Computed values

According to DFT-PBEsol, TiW2MoSi8 in Cmmm has a formation enthalpy of -0.52 eV per atom. At the DFT-PBEsol level, Nb2AuC in R3m shows a calculated energy band gap of 0.00 eV. According to DFT (LDA), KSnFI$_{2}$ in P2$_{1}$/m (+1.5% biaxial strain in the (001) plane) has a calculated energy band gap of 2.30 eV. According to DFT-PBEsol, BaSrZn$_{2}$SiSn in P3m1 has a volume per atom of 26.7 Å3/atom. According to MS0, TiPdAu in I4mm (-0.5% biaxial strain in the (110) plane) has a calculated energy band gap of 0.00 eV. According to DFT-PBEsol, LaScRh in P4/nmm has a formation enthalpy of -0.59 eV per atom. At the DFT-r2SCAN level, In$_{3}$PSb$_{2}$ in P3m1 (remark: metallic, and in good metals electrons carry most of the heat; the lattice part leaves out scattering by electrons, so may be too high) shows a lowest optical-branch frequency at the BZ center (negative for an imaginary mode) of 32.11 cm-1, a direction-averaged lattice contribution to the thermal conductivity at 300 K of 10.53 W m⁻¹ K⁻¹, a 300 K lattice thermal conductivity (LTC) transverse to the c axis of 10.76 W m⁻¹ K⁻¹, a lattice contribution to the c-axis thermal conductivity at 300 K of 10.09 W m⁻¹ K⁻¹ and a direction-averaged lattice contribution to the thermal conductivity at 300 K with every element isotopically pure of 10.59 W m⁻¹ K⁻¹. According to rev-vdW-DF2, InAlSn2 in P4/mmm has a calculated energy band gap of 0.00 eV. At the DFT (LDA) level, TaMoS$_{3}$Se in P3m1 shows a formation enthalpy of -1.02 eV per atom. At the PET-OMAD-S (machine-learned potential) level, lanthanum tantalate in P2/c shows an incompressibility of 110 GPa. At the MS-B86bl level, LaYPt$_{2}$ in Amm2 (+0.8% biaxial strain in the (001) plane) shows a volume per atom of 23.7 Å3/atom. According to MACE-MPA-0 (machine-learned potential), LaZnAl3 in I-4m2 has an isotropic shear modulus μ (Hill approximation) of 38.62 GPa, a polycrystalline Young's modulus (Hill) of 98.39 GPa, an elastic modulus C$_{11}$ of 122.0 GPa, an elastic modulus C$_{12}$ of 31.56 GPa, an elastic modulus C$_{13}$ of 56.84 GPa and an elastic modulus C$_{33}$ of 122.2 GPa.